First-principles data

hexagonal Be$_{2}$YN$_{2}$Cl (P$\bar{6}$m2, no. 187)
functional: PET-OMAD-S+D3(BJ) (machine-learned potential)
energy of formation: -1.19 eV per atom

YScInN3 (I4mm)
functional: DFT-PBE
volume: 13.2 Å³ per atom

tetragonal WNi (P4/mmm, no. 123)
functional: DFT (LDA)
volume: 12.6 Å³ per atom

Hf2ZrSnS8 (P2/m), +2.4% biaxial strain in the (001) plane
functional: MACE-MPA-0+D3(BJ) (machine-learned potential)
volume: 22.7 Å³ per atom

orthorhombic ordered W$_{0.5}$Mo$_{0.5}$ (Cmme, no. 67), +3% (100) biaxial strain
functional: DFT-PBE
density of states within about 0.2 eV of the Fermi level: 0.565 states/eV per atom
mean Fermi velocity: 6.885 10⁵ m/s

wurtzite CdS (P6$_{3}$mc, no. 186), -2.4% [11$\bar{2}$0] uniaxial strain, lateral dimensions fixed
functional: DFT-PBEsol
mean distance to the nearest neighbour: 2.504 Å
shortest distance from S to its first shell of neighbours: 2.504 Å
longest distance from S to its first shell of neighbours: 2.510 Å

orthorhombic SiO$_{2}$ (Fddd, no. 70), +1% (001) biaxial strain
functional: PET-OMAD-S (machine-learned potential)
energy relative to the unstrained cell: 1.074 meV/atom
mean in-plane stress, positive in tension: 1.241 GPa

tetragonal Mg$_{2}$ZrTiO$_{6}$ (I4mm, no. 107)
functional: DFT-PBEsol
remark: doubtful
hole mass (harmonic mean over directions): 1.409 m_e

Cu4CoNiSn2 (Amm2), +2.4% uniaxial strain along [001], other dimensions held
functional: SevenNet-l3i5 (machine-learned potential)
energy relative to the unstrained cell: 4.145 meV/atom
uniaxial stress, positive in tension: 3.888 GPa

monoclinic Ta$_{2}$NbW$_{2}$C$_{5}$ (C2/m, no. 12)
functional: PET-OMAD-S (machine-learned potential)
energy of formation: -0.33 eV per atom

WSiGe (P3212), +0.75% uniaxial strain along [0001]
functional: DFT-r2SCAN
energy relative to the unstrained cell: 0.783 meV/atom
uniaxial stress, positive in tension: 2.309 GPa

Pd7Ga3 (C2/m), -3% biaxial strain in the (001) plane, other dimensions held
functional: r²SCAN+D3(BJ)-ATM
remark: doubtful: the average over energy may be far from the value at the Fermi level itself, and can even change the other way
density of states within about 0.2 eV of the Fermi level: 0.258 states/eV per atom